DFT results

r2SCAN meta-GGA gives orthorhombic La4Ba3Ge13 (Cmcm) a ρ of 6.07 g/cm^3, an energy above the convex hull of competing phases of 60 meV per atom, a cohesive energy per atom of 4.29 eV atom⁻¹ and a density of states at the Fermi level of 0.40 per eV per atom.
r2SCAN meta-GGA predicts that triclinic Ti4Cs18O17 (P-1) has a ρ of 4.70 g/cm^3, an energy above the convex hull of competing phases of 13 meV per atom and a cohesive energy per atom of 4.15 eV atom⁻¹.